Computed values

When a dangling bond on a Ga atom back-bonded to two As and one O, near the interface between Al2O3 and GaAs(001) terminated by Ga (0.8 Å into the GaAs from interface 1, the upper cation-terminated (001) face of GaAs against Al2O3, total charge 0, reaction: Ga• + H2O → Ga-OH + H) is calculated with HISS (remark: one path at one site in one model; the released atom ends up bonded, not free; an end point may not be fully relaxed; more than one step, with one saddle converged; the products have a lower arrangement; not checked against measurements), the reverse energy barrier is 0.39 eV.

We ran DFT (r2SCAN) on an unsupported Ø 0.96 nm nanowire with [100] axial orientation, made of TiN (Fm-3m, cubic) (modeled as a periodic Ti16N16 cell of 32 atoms) (remark: magnetic here, unlike the bulk, perhaps spuriously; its moments gain little, and may vanish with more k-points) and found that its N(EF) is 0.377 states/(eV atom).